DFT results

Calculations on beryllium-doped Hf$_{0.5}$Zr$_{0.5}$O$_{2}$ in the polar Pca2_1 phase, Be on 9.38% of cation sites with compensating V_O on 4.69% of O sites (zero stress, single Zr$_{15}$Hf$_{14}$Be$_{3}$O$_{61}$ SQS, single domain, axis 1 ∥ long axis, axis 3 ∥ P (fluorite reference)) with PBEsol (remark: not checked against measurements) yield a piezoelectric charge coefficient (d33) of -0.8 pm/V, a piezoelectric charge coefficient (d31) of -1.8 pm/V, a piezoelectric charge coefficient (d32) of -1.7 pm/V, a piezoelectric charge coefficient (d15) of -0.6 pm/V, a piezoelectric charge coefficient (d24) of 6.9 pm/V and a thin-film piezoelectric coefficient d33,f along c, substrate-clamped of -1.98 pm/V.
Calculations on the gas-phase reaction GeH$_{3}$Cl⁻ → GeH$_{3}$ + Cl⁻ with ωB97M-V//ωB97X-D3(BJ) (remark: not checked against measurements) yield a dissociation energy at 0 K of 0.68 eV.
Calculations on the gas-phase dissociation InMe2(OH2) → InMe2 + H2O with B2GP-PLYP-D3(BJ)//ωB97X-D3(BJ) (remark: not checked against measurements) yield a D_0 of 0.27 eV.
Calculations on a defect pair of nitrogen on the oxygen site and a missing aluminum atom in theta-aluminium oxide (lowest formation energy configuration for each q) with r2SCAN (remark: the supercell may bias an open shell's anisotropy; not checked against measurements) yield a ∂E^f/∂ε$_{biax}$, (001) plane, tensile ε > 0, q = +1, E$_{F}$ = VBM of 104 meV/% and a rate of change of formation energy with axial tensile strain, stress applied along [100] only, charge +1, electron chemical potential at the valence band maximum of 43 meV/%.
Calculations on the CClBr + Cl⁺ + 2e⁻ channel in the electron ionization of gas-phase CCl$_{2}$Br with r2SCAN-D4//ωB97X-D3(BJ) (remark: not checked against measurements) yield a thermochemical reaction threshold ΔE(0 K) of 16.12 eV.
Calculations on interstitial Zn in C (Fd-3m) (neutral, 1e20 defects/cm³) with HSE06 (partly with r2SCAN force constants) + T-matrix and Boltzmann transport (remark: the same calculation in r2SCAN missed its lab check; from a small supercell, whose images affect the defect strongly) yield a lattice thermal conductivity at 300 K with defect scattering from force-constant changes only (defect mass neglected) of 692 W/m-K.
With r2SCAN+rVV10, we obtain for one HF molecule in amorphous carbon-doped silicon oxide (SiCOH) with a methyl/Si molar ratio of two thirds (represented by Si$_{27}$C$_{18}$O$_{45}$H$_{54}$) (at one supercell's bottleneck, with a closest H–O contact of 1.56 Å and its centre 1.49 Å from the nearest atom of the empty host) (remark: not checked against measurements; the glass is a bond-switching model; what the saddle joins is unconfirmed; a lower path may be missing; the top is approximate, as no saddle converged) a permeation energy barrier ΔE$_{perm}$ (top of the easiest pathway through the glass, with the free gas as zero) of -0.10 eV, a bottleneck energy of the easiest diffusion path through the glass, relative to the most stable site of 0.43 eV and a change in the permeation barrier due to zero-point motion of 0.08 eV.
With RPBE + Boltzmann transport, we obtain for nickel beryllide (NiBe) (Pm$\bar{3}$m, No. 221) (remark: the same calculation in r2SCAN missed its lab check; the lattice has imaginary phonons at 295 K in one or more functionals) an electron-phonon resistivity ρ$_{e}$-ph at T = 373 K of 9.43 uOhm cm and an electron-phonon resistivity ρ$_{e}$-ph at T = 673 K of 16.6 uOhm cm.
Calculations on ruthenium on the zirconium site in monoclinic zirconium oxide (P2$_{1}$/c, No. 14) (spin magnetic moments of 2 and 3 μB in charge states +2 and +1, respectively) with HISS (remark: the spin is unsure; a lower electronic state was found; such values missed their lab check) yield an emission FWHM at 0 K for electron capture in charge state +2 of 0.59 eV.
With RPBE//rev-vdW-DF2, we obtain for the reaction SiClCH3* → CH3* + SiCl* on Cu(111) an activation barrier relative to the adsorbed reactant of 1.32 eV.
With harmonic transition-state theory on r2SCAN+rVV10//rev-vdW-DF2, we obtain for the reaction ScCp3* → Sc(cyclo[CCHCHCHCH])Cp2* + H* on Al/Sc-terminated Al3Sc(111) (remark: the same calculation in rev-vdW-DF2 missed its lab check on barriers; a lower path, on which other bonds change too, may exist) a log10(k$_{f}$/s⁻¹) at 200 °C of 3.3, a log10(k$_{f}$/s⁻¹) at 300 °C of 5.1, a log10(k$_{f}$/s⁻¹) at 400 °C of 6.3 and a log10 of the fraction of gas-phase collisions with the surface that lead to reaction at 300 °C of -0.3.
Calculations on monoclinic (P21/c) ZrO2 with Ba on 3.12% of the cation sites and Ta on 6.25% of the cation sites (stress-free, one quasi-random Zr29Ta2BaO64 cell) with HSE06 yield an ε$_{r}$^S (static, mean) of 20.9, a smallest principal value of ε$_{r}$^S (static) of 17.2, an intermediate principal clamped static permittivity ε^S of 22.0 and a maximum principal value of the clamped static dielectric tensor (constant strain) of 23.5.
With B2GP-PLYP-D3(BJ)//ωB97X-D3(BJ), we obtain for the gas-phase electron–MoO$_{2}$Cl collision process yielding the MoO$_{2}$⁺ fragment ion, a neutral Cl atom and 2 free electrons (remark: not checked against measurements; spin-contaminated) a thermochemical reaction threshold ΔE(0 K) of 13.23 eV.
Experimentally, Si (Fd-3m) has a defect level below the conduction band of 0.15 eV (for Cu, donor, interstitial Cu). Calculations on a copper interstitial in diamond cubic silicon (Fd$\bar{3}$m, No. 227) with HSE06 (remark: a lower state may be missing; a less sure level; may be too deep; less sure for a partly filled d or f shell; this method missed its lab check) yield a donor level (+/0) above E$_{v}$ of 1.04 eV and a donor level (+/0) below E$_{c}$ of 0.10 eV.
With transition-state theory on optB88-vdW//r2SCAN+rVV10, we obtain for the reaction SiH3(NSi2H6) → SiH2(NSi2H6)* + H* at a full inhibitor layer of (dimethylamino)trimethylsilane (bound by SiMe3(NMe2) → SiC5H14N* + ½ H2; 2.0 per nm²), less one molecule per cell, on clean W(110) (supercell area 1.48 nm², p$_{gas}$ = 10 Pa) (remark: not checked against measurements; assumes that the H is carried off; with estimated vibrations) a log10 of the net turnover frequency in s⁻¹ at 150 °C, neglecting competing reactions of 4.4, a log10 of the net turnover frequency in s⁻¹ at 250 °C, neglecting competing reactions of 4.3 and a log10 of the net turnover frequency in s⁻¹ at 350 °C, neglecting competing reactions of 4.3.
Calculations on strontium on the silicon site in β-silicon carbide with DD-RSH-CAM yield a zero-phonon line (ZPL) for electron capture at q = +1 of 1.37 eV, a structural relaxation energy after a defect of charge +1 captures an electron of 0.39 eV, an average phonon energy for electron capture in charge state +1 of 55 meV, a lower-bound Huang-Rhys factor for capture of an electron by the defect with charge +1 of 7.1, a classical barrier height E$_{b}$ for radiationless electron capture at defect charge +1 of 0.60 eV and a photoluminescence peak energy for radiative recombination of a conduction-band electron with the defect in charge state +1 of 0.97 eV.